Computed values

HSE06-D3(BJ)//r²SCAN+rVV10 with a ωB97M-V cluster correction predicts that the reaction Si-H* + SnCl4 → Si-Cl* + SnHCl3 on H-passivated Si(100)-2×1 with each dimer atom bonded to one H (lateral cell area: 1.18 nm²) (remark: r2SCAN+rVV10 missed its lab check on barriers) has a transition-state energy (relative to the separated reactants) of 0.68 eV.
binary-encounter-Bethe (BEB) theory on Hartree-Fock orbitals with an ωB97M-V threshold gives gaseous Zn(CH2Ph)Cl (name: (benzyl)chlorozinc) (remark: not checked against measurements) a total electron-impact ionization cross section at 70 eV of 20.4 Å², a total electron-impact ionization cross section at 100 eV of 19.9 Å², a total electron-impact ionization cross section at 200 eV of 16.0 Å², a total electron-impact ionization cross section at 500 eV of 9.68 Å² and a total electron-impact ionization cross section at 1000 eV of 5.98 Å².
r²SCAN + Boltzmann transport gives Al-terminated θ-CuAl2(001) with a flat, clean surface (144 Å² surface cell) (remark: this method missed its lab check on pure metals) a diffuseness 1 - p of electron scattering (share of drift momentum lost, 0 if specular) of 0.179, an added resistivity times thickness per surface of a thick film of 3.56 μΩ cm nm, a diffuseness 1 - p of electron scattering (share of drift momentum lost, 0 if specular) (before relaxation) of 0.180 and an added resistivity times thickness per surface of a thick film (if it were fully diffuse) of 19.90 μΩ cm nm.
HSE06 on r²SCAN geometries predicts that a Ga atom (bonded to 4 O; 3.20 Å from the defect) at an O vacancy holding one H (charge +1; as H on metal; the missing O was bonded to 1 Ga and 2 Zn; nearest metals Ga at 1.7 Å, Zn at 2.2 Å, Zn at 2.3 Å, Ga at 3.2 Å and Ga at 3.4 Å) in amorphous InGaZnO4 (remark: such values missed their lab check; a learned potential made the glass) has a quadrupole coupling C_Q of ⁷¹Ga of -28.5 MHz.
rev-vdW-DF2 gives CH3N(CH2)CHCN(CH3)CH3_ads on cobalt (0001) (remark: this method missed its lab check) a formation energy (against CH4(g), NH3(g) and H2(g)) of 5.50 eV.
ωB97X-D3(BJ) gives the TS of the ligand exchange MoO2I2(g) + Si2H6(g) → MoH(O)2I(g) + SiH3SiH2I(g) (reaction path with spin multiplicity 1) a magnitude of the imaginary frequency of 210 cm-1, a Mo-Si distance (additional bond between the two reactants) of 3.20 Å, a Mo-Si Mayer bond order (additional bond between the two reactants) of 0.21 and a total Hirshfeld charge on the first reactant's atoms of -0.04 e.
rev-vdW-DF2 gives SiH3F adsorbed on RhSi(011) (MnP type, b < a < c setting) with Si termination (remark: this method missed its lab check on binding energies; some starts fell apart, so it may be short-lived) a harmonic free energy of adsorption at 10 Pa (200 °C) of 0.52 eV, a harmonic free energy of adsorption at 10 Pa (300 °C) of 0.77 eV and a harmonic free energy of adsorption at 10 Pa (400 °C) of 1.02 eV.
optB86b-vdW on r²SCAN geometries predicts that Zn on Ni's site in NiAl [Pm-3m] (rich limits set by the pure elements or spontaneous vacancies, ignoring other compounds) (remark: not checked against measurements) has a solution energy (Ni-rich, Zn from bulk Zn) of 1.45 eV and a solution energy (Al-rich, Zn from bulk Zn) of 0.38 eV.
r²SCAN-D4//ωB97X-D3(BJ) gives gaseous Al(CF3)3 (name: tris(trifluoromethyl)aluminium) (remark: this method's mean absolute error is over its lab check's limit) a vertical ionization energy of 11.03 eV.
transition-state theory on ωB97M-V//r²SCAN+rVV10 predicts that the reaction [C2H3O2]* + Mo(CO)6 → [C2H3O2]Mo(CO)5* + CO at a full inhibitor layer of acetic acid (bound by AcOH + OH* → C2H3O2* + H2O; 3.4 per nm²) on amorphous SiO2 with 4.1×10¹⁴ OH/cm² (cell footprint 1.45 nm², gas pressure set to 10 Pa) (remark: not checked against measurements; one patch of a glass that a learned potential made; the slab has a lower form; with estimated vibrations) has a Arrhenius activation energy of desorption of the gaseous product (250 °C) of 0.12 eV and a log10 of the rate constant of desorption of the gaseous product in s⁻¹ (250 °C) of 12.4.
r2SCAN meta-GGA predicts that the Σ3 (552)/(112)[1-10] asymmetric tilt grain boundary in fcc Rh (remark: this method missed its lab check) has a grain boundary energy of 0.624 J/m² and an excess volume per area of 0.15 Å.
ωB97X-D3(BJ) predicts that gaseous MgCp2⁺ (doublet, cation of: bis(cyclopentadienyl)magnesium) has a shortest Mg-C distance (center to ligand) of 2.254 Å, a longest Mg-C distance (center to ligand) of 2.449 Å and a Cp-Mg-Cp angle of 178 degrees.
rev-vdW-DF2 gives SiI3CH3/C54-TiSi2(111) (Si-terminated) (remark: this method missed its lab check) an adsorption energy (negative if bound) of -0.68 eV and a formation energy (against CH4(g), SiH4(g), HI(g) and H2(g)) of -2.64 eV.
r²SCAN+rVV10 gives P42/nmc tetragonal ZrO2, Sr on 3.12% of cation sites, compensating O vacancies on 1.56% of O sites (Zr31SrO63 SQS supercell, one configuration, matched to the polar phase's (001) plane at -3% biaxial strain, own lowest-energy orientation) an effective coordination number of Sr of 6.8, a mean bond length of Sr of 2.411 Å, an effective coordination number of Zr of 6.5, a mean bond length of Zr of 2.134 Å, an effective coordination number of O of 3.3 and a mean bond length of O of 2.137 Å.
PBE0-D3(BJ) predicts that the gas-phase reaction AsEt → As + Et has a As-C distance to the leaving ligand in the reactant of 1.969 Å, a total Wiberg-Mayer bond order to the leaving ligand of 1.01, a relaxed force constant of the bond that breaks of 229 N/m, a Bader charge on the leaving ligand in the reactant of -0.25 e and an electronic dissociation energy to unrelaxed fragments of 263 kJ/mol.
r²SCAN on HSE06 geometries predicts that a P-on-C substitution neighboring a C monovacancy in 4H-silicon carbide (4H polytype, charge +2, spin 1/2, on the quasi-cubic site of C and the quasi-cubic site of C, about C1 symmetry, nucleus: C with 4 Si at 1.87 to 1.90 Å, 4.96 Å from the atom with the most spin, mean of 2 alike) has a net spin on the atom (in its Voronoi cell) of 0.033 electrons.
HSE06 hybrid DFT gives N on O's site next to a vacancy of O in alpha-Al2O3 [R-3c] (charge +2, spin 1/2, about C1 symmetry, nucleus: Al with 5 O at 1.86 to 1.97 Å and 1 N at 2.00 Å, 2.0 Å from the atom with the most spin) (remark: the isotropic part lacks core polarization) a principal ²⁷Al hyperfine value (smallest in size) of -5.23 MHz, a principal ²⁷Al hyperfine value (middle in size) of -12.2 MHz and a principal ²⁷Al hyperfine value (largest in size) of -12.3 MHz.
B2GP-PLYP-D3(BJ)//ωB97X-D3(BJ) predicts that electron-impact cracking of RuH(CO) gas to RuH⁺ + CO + 2e⁻ (remark: not checked against measurements; a ground state's spin is unsure) has a thermochemical threshold energy at 0 K of 10.56 eV.
transition-state theory on r²SCAN+rVV10 predicts that the reaction MoO2Cl2 → MoO2Cl2* (between the inhibitors) at a full inhibitor layer of benzotriazole (bound by benzotriazole → C6H4N3* + ½ H2; 5.0 per nm²), less one molecule per cell, on bare TiN(100) (1.78 nm² cell, gas at 10 Pa) (remark: not checked against measurements; from a constrained structure, not a true saddle; the top may be a constrained point on the way into the layer; with estimated vibrations) has a log10 of the reverse rate constant in s⁻¹ (400 °C) of -6.9 and a log10 of the reaction probability per collision (400 °C) of -10.7.
rev-vdW-DF2//r²SCAN+rVV10 predicts that the reaction H* + H* → H2(g) (recombinative desorption) at neighbouring atoms of two dimers in one row (Si-H and Si-H) on otherwise bare Si(001)-(2×1) with one As atom immediately beneath the site (2.36 nm² slab cell) (remark: not checked against measurements; a bare dimer is flat rather than buckled in some state; includes a rearrangement after desorption) has a desorption energy of the gaseous product of -0.53 eV.
rev-vdW-DF2 gives dissociation of H from adsorbed BH2OC(CF3)(CHC(CF3)(O)), leaving BHOC(CF3)(CHC(CF3)(O))* with H* also adsorbed, at Cu(111) (remark: not checked against measurements) a reaction energy (each species adsorbed separately) of 0.06 eV.
r²SCAN+rVV10 predicts that the reaction GeH4(g) → GeH3* + H* (dissociative adsorption) at the two atoms of one dimer (bare Si and bare Si) on clean Si0.25Ge0.75(001)-2×1 (2.51 nm² cell) (remark: not checked against measurements; one random arrangement of the alloy) has an adsorption energy before reaction (negative if bound) of -0.38 eV and a reaction energy (from the separated reactants to the product) of -2.35 eV.
LDA on rescaled PBEsol geometries gives the close-packed step with a triangular microfacet (type B) between (111) terraces of cubic iridium (Ir) [Fm-3m] (vicinal model: unreconstructed (331), single-height steps, terrace width = 5.5 Å) (remark: the same calculation in r2SCAN+rVV10 missed its lab check) a step formation energy per period of 710 meV and a step formation energy per length of 262.4 meV/Å.
rev-vdW-DF2 gives C2H4(ads) → CH2CH(ads) + H(ads) on the Ru(10-15) surface (remark: not checked against measurements) a reaction energy (each species adsorbed separately) of -0.07 eV.